Calculated properties

formula, symmetry, case, method, computed band-gap energy [eV], lab value
Pd2Sn, "P-62m, no. 189", "(10-10) face, 12.8 Å film", DFT-HSE06, 0.00, "bulk Pd2Sn (C37, Pnma): band gap 0 eV (a metal, no gap)"
Nb2FePd, "P4/mmm, no. 123", -, DFT-HSE06, 0.00, -
Sr2CaMg3, -, "film, in (110) orientation,, about 9 Å thick (on the ordered crystal's own axes), with Na for the outermost Ca", HISS+SOC, 0.00, -
Hf3Ir2CuAl3, "P-62m, no. 189", "(10-10) face, 18.6 Å film", DFT (LDA), 0.00, -
CuAl4, "R-3m, no. 166", -, DFT-HSE06, 0.00, -
Hf2BN, "Cmcm, no. 63", "(100) face, 8.3 Å film", DFT-HSE06, 0.00, -
TiNbCN, "I41md, no. 109", "(110) face, 7.7 Å film", r2SCAN+SOC, 0.00, -
CuIrS2, "P2/m, no. 10", -, DFT-HSE06, 1.10, -
wurtzite-derived CdGeN2, -, -, DFT-HSE06, 2.30, -
BaCu2HfSe4, I222, "(100) surface, 12.6 Å film", DFT-HSE06, 2.25, -
Sc2NO, C2/c, "(001) surface, 8.9 Å film", HISS, 0.00, -
Ag2PO4, "Fddd, no. 70", -, DFT-PBEsol, 0.00, -
In2AlAs2Sb, I-4m2, -, PBEsol+D3(BJ), 0.00, -
SrRh2O6, "P-31m, no. 162", "(11-20) face, 7.8 Å film", PBEsol+DMFT, 0.00, -
BaMnP2Se8, P-3, "(10-10) surface, 5.3 Å film", DFT-HSE06, 0.00, -
HfTi2Si2, "P4/mbm, no. 127", "(100) face, 6.9 Å film", DFT-HSE06, 0.00, -
Na2PtTe2, "Cmc21, no. 36", "(100) face, 7.8 Å film", BEEF-vdW, 1.04, -
CdZn4S2Te3, "R3m, no. 160", "(11-20) face, 6.2 Å film", HISS+SOC, 2.88, -
Sr2P, "Fd-3m, no. 227", "(001) face, 6.2 Å film", DFT-HSE06, 0.00, -
Cs2WBr6, "Fm-3m, no. 225", "(111) face, 18.3 Å film", DFT-PBEsol, 0.00, -
ZrMoGe, Pnma, "(100) surface, 14.0 Å film", DFT-HSE06, 0.00, -
Ga2PSb, "C2/m, no. 12", "(010) face, 7.3 Å film", DFT (LDA), 0.00, -
TiRuCoAl, F-43m, "(110) surface, 8.3 Å film", DFT-r2SCAN, 0.00, -
HfTa2Rh3Zn6, "Cmm2, no. 35", -, DFT-PBEsol, 0.00, -